Calculated properties

NbTaC2, (10-10)-oriented film, about 8 Å thick
functional: PBE
work function: 4.6 eV

LiRuGa2, (110) film, about 11 Å thick, with In for the outermost Ga
functional: RPBE
work function: 3.7 eV